r2SCAN+D3(BJ) gives Ti substituting for Se (site 3 of 3) in ZrSe3 [P21/m] (1 in 24) an average DOS within approximately ±0.4 eV of the Fermi level of 0.205 states/eV per atom, a spin polarisation near the Fermi level of 10.37 %, a net spin magnetisation per cell of 1.993 μ_B and a highest spin moment of any atom of 1.104 μ_B.
optB88-vdW gives a Nb-for-Ta substitution ($\mathrm{Nb_{Ta}}$) (site 1 of 2) in Ta$_{2}$MoSi$_{2}$C$_{5}$ [P3m1] (25% Nb doping) an average DOS within approximately ±0.4 eV of the Fermi level of 0.447 states/eV per atom.